{"compound": "Y2NiN2", "space_group": "I4/mmm", "method": "DFT (r2SCAN)", "remark": "metallic, and in good metals electrons carry most of the heat", "ratio of bulk to shear moduli (K/G)": 1.68, "longitudinal acoustic velocity [km s⁻¹]": 6.68, "S-wave velocity VS [km s⁻¹]": 3.85, "average elastic wave velocity vm [km s⁻¹]": 4.27, "Debye temperature TD [K]": 525, "amorphous limit of the lattice thermal conductivity [W/(m·K)]": 1.4}
{"compound": "Ba2Cu3AgSb4", "space_group": "P-4m2", "method": "r2SCAN+rVV10", "remark": "metallic, and in good metals electrons carry most of the heat", "ratio of bulk to shear moduli (K/G)": 2.22, "longitudinal acoustic velocity [km s⁻¹]": 3.79, "S-wave velocity VS [km s⁻¹]": 2.01, "average elastic wave velocity vm [km s⁻¹]": 2.25, "Debye temperature TD [K]": 232, "amorphous limit of the lattice thermal conductivity [W/(m·K)]": 0.52}